Simulation summary

C2GeSi7 [R3m]
functional: HSE06 hybrid DFT
density of states within about 0.2 eV of the Fermi energy: 0.068 states/eV per atom

YAu2Si2 [#139]
functional: BEEF-vdW
density of states within about 0.2 eV of the Fermi energy: 0.246 states/eV per atom

MoAg3 [#47]
functional: LDA (VWN)
density of states within about 0.2 eV of the Fermi energy: 0.724 states/eV per atom

NiB4 [#166], under biaxial strain of -1% in the (0001) plane
functional: DFT-LDA
density of states within about 0.2 eV of the Fermi energy: 0.169 states/eV per atom
strain energy: 1.986 meV atom⁻¹
average in-plane stress (tensile positive): -4.363 GPa

Pd2Cd3 [#164]
functional: HISS
density of states within about 0.2 eV of the Fermi energy: 0.274 states/eV per atom

Ti3Fe2Zn [#123], pressure: 5 GPa
functional: DFT (PBEsol)
density of states within about 0.2 eV of the Fermi energy: 0.469 states/eV per atom

Zr2TiGa [#123], same cell size and shape as Zr2TiSn
functional: HSE06 hybrid DFT
density of states within about 0.2 eV of the Fermi energy: 0.772 states/eV per atom

Ta2V3 [#69], pressure: 8 GPa
functional: GAM
density of states within about 0.2 eV of the Fermi energy: 1.472 states/eV per atom

ScNiSn [#186]
functional: DFT-LDA
density of states within about 0.2 eV of the Fermi energy: 0.789 states/eV per atom

NbTi2C2N [#38]
functional: optPBE-vdW
density of states within about 0.2 eV of the Fermi energy: 0.926 states/eV per atom

In3BP3As [#160]
functional: r2SCAN meta-GGA
density of states within about 0.2 eV of the Fermi energy: 0.041 states/eV per atom

AlNb2GaSb2 [P-4m2]
functional: DFT-LDA
density of states within about 0.2 eV of the Fermi energy: 0.490 states/eV per atom

V5Au [#65]
functional: DFT (PBEsol)
density of states within about 0.2 eV of the Fermi energy: 0.947 states/eV per atom
Hill shear modulus: 76.43 GPa
E_VRH: 203.7 GPa
Drude ħω_p (rms average over x, y and z): 3.883 eV
mean ρ0 × λ over crystal directions: 10.67 10⁻¹⁶ Ω m²
VRH Poisson's ratio: 0.333

BaAuInGa2 [#44]
functional: WC
density of states within about 0.2 eV of the Fermi energy: 0.405 states/eV per atom

L10 VIr [#123], shear strain of +1.8% between the [110] and [001] directions
functional: PBEsol+D3(BJ)-ATM
density of states within about 0.2 eV of the Fermi energy: 1.050 states/eV per atom
avg. Fermi velocity vF: 4.619 10⁵ m/s
strain energy: 2.417 meV atom⁻¹
shear stress τ: 3.256 GPa

TiW3B4 [#25]
functional: LAK
density of states within about 0.2 eV of the Fermi energy: 0.314 states/eV per atom